[r²SCAN molecular dynamics] pristine (100)-oriented Si0.5Ge0.5 surface with p(2×2)-ordered asymmetric dimers, recoil ejection of Ge from the surface, kick 50° from the outward normal at a random open azimuth to the Ge atom, which has 2 Ge-Ge and 1 Ge-Si bonds to the surface and is outermost, 1.22 nm² cell at 0 K, one trajectory after a recoil of 11.74 eV: germanium height increase Δh at 153.13 fs = 3.50 Å, germanium height increase Δh at 193.26 fs = 4.01 Å